Calculated properties

## Ba2CaB2S6 [No. 12]
GGA-PBEsol results
θD from elastic constants: 262.4 K